Simulation summary

HfZrMoAu in P4mm, tetragonal; SevenNet-0 (machine-learned potential) (remark: doubtful: it relaxed to a cell whose proportions differ from the given one's by over 8%); heat of formation: -0.4 eV atom⁻¹
BiTaO4 in P2/c; optPBE-vdW; heat of formation: -2.4 eV atom⁻¹